DFT results

V2SiO5 (I41/amd) was studied in r²SCAN, where its formation energy equals -2.77 eV atom⁻¹.
Zn₃Y₂Mn (P4/mmm, #123) was studied in HSE, where its D(E) averaged from about 0.4 eV below to about 0.4 eV above EF equals 0.459 states/eV per atom, its spin polarization near the Fermi level equals -23.81 % and its maximum spin magnetic moment on a single atom equals 4.483 μ_B.
Within HISS, Zr₂MoPd (P4/mmm, #123) is found to have an average volume per atom of 18.5 Å3/atom.
GaAl2As2Sb (Imm2) was studied in r2SCAN+D4, where its average volume per atom equals 24.6 Å3/atom.
Within DD-RSH-CAM+SOC, KTlCu₄Nb₂S₈ (Pm, #6) (ε_biax = +2% in the (100) plane, all other strains zero) is found to have a calculated Eg (direct) of 3.146 eV.
Within HSE, InGaAl2N4 (I-4) is found to have a calculated band gap Eg of 3.32 eV.
Within r²SCAN, Cs2Ga2As2O (C2/m) is found to have a calculated Eg (direct) of 1.424 eV.
PbBe₇S₅Se₃ (P3m1, #156) was studied in r²SCAN, where its average volume per atom equals 17.2 Å3/atom.
VRu₂Zn (P4/mmm, #123) (-1.5% strain applied along the [110] axis) was studied in SCAN, where its D(E) averaged from about 0.2 eV below to about 0.2 eV above EF equals 0.623 states/eV per atom and its average electron speed at the Fermi level equals 3.783 10⁵ m/s.
Al2SSe2 (Cm) was studied in r²SCAN, where its hole effective mass (harmonic mean over directions) equals 0.859 m_e.
Within HSE, NaHS (P21/m) (on the lattice of NaHSe) (remark: without LO-TO splitting) is found to have a maximum zone-center phonon frequency (no LO-TO splitting) of 2670 cm-1.
CdHfF₆ (Fm-3m, #225) was studied in r2SCAN+D3(BJ), where its average volume per atom equals 18.7 Å3/atom.
Mo₃B₄ (Immm, #71) was studied in HSE, where its D(E) averaged from about 0.2 eV below to about 0.2 eV above EF equals 0.346 states/eV per atom, its Voigt–Reuss–Hill shear modulus equals 205.6 GPa, its Young's modulus E in the Hill approximation equals 512.5 GPa, its Poisson's ratio (Voigt–Reuss–Hill average) equals 0.246, its isotropic aggregate VP equals 8.581 km/s and its polycrystalline shear wave velocity equals 4.979 km/s.
Within r2SCAN+rVV10, MnPt3O6 (Cmmm) (remark: not the ground state) is found to have an average volume per atom of 11.3 Å3/atom.
Within BEEF-vdW, 3R-GaSe (remark: doubtful: the differences between the cells may be largely numerical noise or rounding; without LO-TO splitting) is found to have a maximum zone-center phonon frequency (no LO-TO splitting) of 288 cm-1. When GaSe (R3m) is measured, the highest zone-centre phonon is 307.4 cm⁻¹ (γ, single crystal, 298 K, A1 mode, Raman scattering).
SrHOBr (P3m1, #156) was studied in r²SCAN, where its average volume per atom equals 19.5 Å3/atom.
LiHfIrGe (F-43m, #216) (applied [001]–[110] shear of +4.5%) was studied in LDA, where its ΔE vs. the undeformed cell equals 10.43 meV/atom and its τ equals 5.130 GPa.
CrB₂ (R-3m, #166) was studied in HSE, where its lowest optical-branch frequency at the BZ center (negative for an imaginary mode) equals 288.2 cm-1.
Within r²SCAN, CdPbTeO₆ (P312, #149) is found to have an average volume per atom of 13.5 Å3/atom.
Within r²SCAN, MoNi (Pmma, #51) (applied [001]–[100] shear of +6.75%) is found to have a lowest optical-branch frequency at the BZ center (negative for an imaginary mode) of 58.45 cm-1.
Fe₂CuAl₃ (P4/mmm, #123) was studied in PET-OMat-S (machine-learned potential), where its bulk modulus B0 equals 147 GPa.
Within r²SCAN, alpha-GeTe (1.5 GPa) is found to have a change in cell volume of -4.336 %.
Ti₂Pt₂GePb (R3m, #160) was studied in LDA (remark: doubtful), where its static dielectric constant ε0 equals 26.7.
MgLaRh4 (F-43m) was studied in HSE, where its calculated band gap Eg equals 0.00 eV.
Within optB86b-vdW, ZnIn2S2TeSe (P1) is found to have a hole effective mass (harmonic mean over directions) of 0.269 m_e.
CdSnSTe (Pmm2, #25) (fixed CdHgSTe cell) was studied in r²SCAN, where its D(E) averaged from about 0.2 eV below to about 0.2 eV above EF equals 0.112 states/eV per atom.
Within PET-OMAD-S (machine-learned potential), NaCu2PSe2S2 (Fmm2) is found to have a polycrystalline shear wave velocity of 2.125 km/s and a Debye temperature (elastic) of 262.1 K.
Na₂SrS₂ (P-3m1, #164) was studied in GGA-PBEsol, where its bulk modulus B0 equals 39 GPa.
Within DD-RSH-CAM, ZrAs₂O₆F₂ (P-3m1, #164) is found to have a calculated Eg (direct) of 8.570 eV.
La₃NiAl₅ (P-62m, #189) was studied in SevenNet-0 (machine-learned potential), where its average volume per atom equals 22.7 Å3/atom.
WMoSi₂ (P4mm, #99) was studied in MS-B86bl, where its average volume per atom equals 14.0 Å3/atom.
HfGe₃O₈ (P2/m, #10) (fixed HfTi₃O₈ cell) was studied in HSE, where its calculated band gap Eg equals 2.68 eV.